Computed values

In3Ga5Sb8 in P3m1, Cd substituting for Ga (site 1 of 5), 1 in 15 | DFT (r2SCAN) | substitution energy 0.34 eV
Sn4CoSc in Fmmm, Fe on the Co site, 1 in 4 | r2SCAN+rVV10 (remark: doubtful: the cells may be in different spin or electronic states, so their differences needn't come from the stated change) | substitution energy 0.28 eV
bixbyite In2O3 in Ia-3, Bi on the In site (site 1 of 2), 1 in 16 | DFT (PBEsol) | substitution energy 1.37 eV
Sn2Mg2P3As in C2, In on the Mg site, 1 in 12 | SevenNet-0 (machine-learned potential) | substitution energy 0.56 eV
AlPt7 in Fm-3m, Ga on the Al site, 1 in 4 | hybrid DFT (HSE06) | substitution energy 0.88 eV
Fe2KRbSe4 in C2, Pb on the Fe site (site 2 of 2), 1 in 8 | DFT (PBEsol) | substitution energy 1.46 eV
Rb2Po3 in Cc, Cs substituting for Rb (site 2 of 2), 1 in 12 | hybrid DFT (HSE06) (remark: doubtful: it includes the strain energy of another functional's geometry) | substitution energy -0.06 eV
Ti2Co3Al in Cmmm, Zr substituting for Ti, 1 in 8 | MACE-MPA-0 (machine-learned potential) | substitution energy 0.55 eV
MoTiS3Te in P3m1, In on the Mo site (next to 6 S), 1 in 6 | PET-MAD-S 1.6 (machine-learned potential) (remark: doubtful: it includes the strain energy of another functional's geometry) | substitution energy 3.15 eV
InAuBa2O4 in P4/mmm, Tl on the In site, 1 in 4 | hybrid DFT (HSE06) | substitution energy 3.00 eV
Hg2MgSSe2 in Cmc2_1, Bi on the Hg site, 1 in 12 | DFT (r2SCAN) (remark: doubtful) | substitution energy 1.00 eV
Bi2FeMgO6 in R3, Sn on the Bi site (site 2 of 2), 1 in 8 | DFT (PBEsol) (remark: doubtful: the cells may differ in a second way, such as a distortion that only some of them made, so their differences needn't come from the stated change) | substitution energy 0.09 eV
Fe5Ge3 in P6_3/mcm, Co on the Fe site (8-fold site), 1 in 20 | DFT (r2SCAN) | substitution energy -0.05 eV
Ga8PAs7 in Cm, Zn on the Ga site (site 2 of 8), 1 in 16 | DFT (r2SCAN) | substitution energy 0.79 eV
Cu4O3 in I4_1/amd, Cl on the O site (site 1 of 2), 1 in 12 | r2SCAN+D3(BJ)-ATM | substitution energy 2.60 eV
Bi2Ni in Pa-3, Sb on the Bi site, 1 in 16 | r2SCAN+SOC (remark: doubtful: it includes the strain energy of another functional's geometry) | substitution energy -0.34 eV
AlFe6Ge in P4/mmm, Si on the Ge site, 1 in 4 | MACE-MPA-0 (machine-learned potential) | substitution energy -0.70 eV
PtCoFe6 in Pmmm, Al on the Co site, 1 in 4 | DFT (r2SCAN) | substitution energy 0.02 eV
Ni2PdSe2 in C2/m, Al on the Ni site, 1 in 16 | DFT (r2SCAN) | substitution energy -0.95 eV
AlRh4Ca2Si3 in C222, In on the Si site (4-fold site), 1 in 9 | MACE-MPA-0 (machine-learned potential) | substitution energy 0.76 eV
Sn2Se3Te in Pm, Sb on the Sn site (next to 5 Se and 1 Te), 1 in 8 | HSE06+D3(BJ) (remark: doubtful: it includes the strain energy of another functional's geometry) | substitution energy 0.86 eV
orthorhombic ZnCu2GeS4, W on the Zn site, 1 in 4 | r2SCAN+D3(BJ)-ATM | substitution energy 3.66 eV
TaLaN2O in Fmm2, P on the N site (6-fold site), 1 in 16 | PET-OMAD-S (machine-learned potential) | substitution energy 1.47 eV
MoNb2TaC2 in P3m1, Si on the C site (next to 6 Nb), 1 in 8 | optPBE-vdW (remark: doubtful: it includes the strain energy of another functional's geometry) | substitution energy 3.63 eV
chalcopyrite SnZnP2 in I-42d, Bi on the P site, 1 in 16 | DFT-LDA (remark: doubtful: it includes the strain energy of another functional's geometry) | substitution energy 1.20 eV
Pb2Bi2S3Po2 in P-3m1, P substituting for Po, 1 in 8 | r2SCAN+rVV10 (remark: doubtful) | substitution energy 1.25 eV
YAl3C3 in P63/mmc, Cd substituting for Al (3-fold site), 1 in 24 | DFT-LDA (remark: doubtful: it includes the strain energy of another functional's geometry) | substitution energy 3.94 eV
Cu2ZnGeTe4 in I-4, Ag substituting for Zn, 1 in 5 | DFT-LDA (remark: doubtful: it includes the strain energy of another functional's geometry) | substitution energy 0.77 eV
CuCo3TaTi in R3m, Sc on the Ti site, 1 in 4 | DFT (r2SCAN) | substitution energy 0.12 eV
Au4Ti in C2/m, Ga on the Au site, 1 in 24 | SevenNet-0 (machine-learned potential) | substitution energy -0.16 eV
Cu2Sr5O8 in I4/mmm, Ca on the Sr site (site 2 of 2), 1 in 15 | hybrid DFT (HSE06) | substitution energy -0.22 eV
SnZrNb2S8 in P3m1, Cu substituting for Sn, 1 in 4 | r2SCAN+rVV10+SOC (remark: doubtful: it includes the strain energy of another functional's geometry) | substitution energy 2.16 eV